When Mg2CoNiIr2 [Ama2] is calculated with r²SCAN, the cell volume per atom is 14 Å3/atom.

When HfAuGa [P-6m2] is calculated with r²SCAN, the density is 13.60 g/cm3, the decomposition energy (negative if stable) is 12 meV atom⁻¹, the E_coh per atom is 4.78 eV per atom and the DOS(EF) is 0.29 per eV per atom.